Formula	Symmetry	Method	Remark	Result
Cs1 Ga1 Se2	C2/c	DFT-r2SCAN	-	hole conductivity effective mass (directional harmonic mean) 1.538 m₀
Mo1 Ni2 Ti3	P4/mmm	EAM (force field)	doubtful: it relaxed to a cell whose proportions differ from the given one's by over 8%	cell volume per atom 15.1 Å^3/atom